Calculations on the (10-10) surface of Rb2NaRhBr6 (space group P-3m1) (12.7 Å film) with DFT (r2SCAN) yield an ionization potential of 5.61 eV.

With EV93, we obtain for a neutral Pr monovacancy in Ru₂PrGe₂ (space group I4/mmm) (supercell of 25 atoms) a N(E) within ~0.4 eV of EF of 1.065 states/eV per atom, an electron spin polarization in an energy window around EF of 50.85 %, a cell spin magnetic moment of 8.997 μB and a maximum local spin moment of 2.011 μB.

Calculations on the (110) face of PtCoSi (space group F4̄3m) (7.7 Å thick) with PBEsol+DMFT yield a maximum dynamically screened moment of a d shell in the paramagnetic state of 0.977 μB, a maximum short-time (τ = 0) d-shell moment of 1.554 μB and a quasiparticle mass renormalization of 3.199.

Calculations on the (001) face of IrZr₂P (space group P2₁/m) (21.2 Å thick) with r2SCAN+SOC yield a computed electronic band gap of 0.00 eV.

With DFT (r2SCAN), we obtain for a neutral Sb vacancy in NaLi2Sb (space group Fm-3m) (32-atom cell) a maximum local spin moment of 0.042 μB.

With r2SCAN+rVV10, we obtain for the (101̄0) face of AlGa₂Ni₃ (space group P3̄m1) (10.5 Å thick) a computed electronic band gap of 0.00 eV.

With hybrid DFT (HSE06), we obtain for Zn₈Mg₂Se₈TeS (space group C2) a ΔE_mix vs. Imm2 MgZn₄Se₄Te and Imm2 MgZn₄Se₄S of 1.198 meV atom⁻¹.

With DFT (r2SCAN), we obtain for a neutral Cr-on-Ti antisite defect in MnCr₂Ti (space group F4̄3m) (32-atom simulation cell, with respect to the elemental phases) a formation energy of 0.33 eV.

Calculations on a (100)-cut slab of Zn₅Pd₂ (≈13 Å thick, Zn → Hg substitution at the outermost Zn sites) with GAM yield a workfunction of 4.22 eV.

With r2SCAN+D4, we obtain for a Bi-on-Se substitution (next to 4 Zn) in Zn₅HgSe₂Te₄ (space group P3) (25% Bi doping) a computed maximum gap around the Fermi energy of 0.796 eV and a computed energy of the lowest unoccupied state relative to the highest occupied state of 0.000 eV.

Calculations on a Fe-on-W substitution (6-fold site) in WNbS₃Te (space group Pmm2) (25% Fe doping) with DFT (LDA) yield a N(E) within ~0.4 eV of EF of 0.414 states/eV per atom.

Calculations on the (11-20) surface of HgBiAs (space group P3m1) (8.2 Å film) with DFT (PBEsol) yield a surface energy per unit area of 0.39 J m⁻².

Calculations on a Pb-on-Si substitution (3-fold site) in Cu₄Sc₃Si₄ (space group C2/m) (1 out of 12) with DFT (r2SCAN) yield a substitution energy E_sub of 1.63 eV.

With PET-OMAD-S (machine-learned potential), we obtain for Ti2Pt6CuAg3 (space group Cm) a volume per atom of 15.0 Å3/atom.

Calculations on an isolated sheet of WNbS₂Te₂ with r2SCAN+SOC yield a N(E) within ~0.4 eV of EF of 0.497 states/eV per atom.

With DFT (r2SCAN), we obtain for a Sb-on-Y substitution in AlB2-type yttrium disilicide (1 out of 8) (remark: doubtful) a substitution energy E_sub of 4.69 eV.

With vdW-DF2, we obtain for a (110)-cut slab of Ni₃Sr₂ (≈9 Å thick, Sr → Ca substitution at the outermost Sr sites) a workfunction of 3.54 eV.

With PET-OMat-S (machine-learned potential), we obtain for CuCd2GaTe2S2 (space group C2) a Hill-averaged shear modulus GH of 19.31 GPa, a Hill Young's modulus EH of 51.17 GPa, a frequency of the highest optical mode at Γ in the computed cell of 286.4 1/cm, a ΔE_mix vs. I4̄2m CuCd₂GaTe₄ and I4̄2m CuCd₂GaS₄ of 25.95 meV atom⁻¹, a Voigt-Reuss-Hill Poisson ratio ν_VRH of 0.325 and a longitudinal wave speed cL in a polycrystal of 3.772 km/s.

With hybrid DFT (HSE06), we obtain for the (010) face of Pb₅S₃Te₂ (space group R3̄m) (4.3 Å thick) a computed minimum direct band gap of 1.942 eV.

With r2SCAN+rVV10, we obtain for a neutral Se interstitial in spinel magnesium indium selenide (28-atom simulation cell, with respect to the elemental phases) a formation energy of 1.51 eV.

With hybrid DFT (HSE06), we obtain for the (112̄0) face of RuTaPb₂O₆ (space group R3̄) (11.3 Å thick) a maximum local spin moment of 0.699 μB.

Calculations on the (001) face of Ti₄HfC₅ (space group I4/m) (8.7 Å thick) with DFT (PBEsol) yield a N(E) within ~0.2 eV of EF of 0.204 states/eV per atom.

Calculations on Sn₃Ge₅S₃Te₅ (space group Pm) with rVV10 yield a bulk modulus B of 28 GPa.

Calculations on Al₂Si₂S₅O (space group Cm) with DFT (LDA) yield a formation energy of -1.21 eV per atom.